First-principles data

Compound; Symmetry; Theory; Formation energy [eV/atom]
K2PdVSe4; No. 70; r2SCAN+rVV10; -1.0
LaYSi3; No. 63; r²SCAN; -0.8
YAlSe3; No. 6; r2SCAN+rVV10; -1.6
WMn2B; No. 63; r²SCAN; -0.2
ICl2; No. 1; r2SCAN+rVV10; -0.3
CsMgPuS3; Cmcm; r2SCAN+rVV10; -1.8
MgMnAs; P4/nmm; r²SCAN; -0.5
RhPd4Pt3; No. 25; r²SCAN; 0.0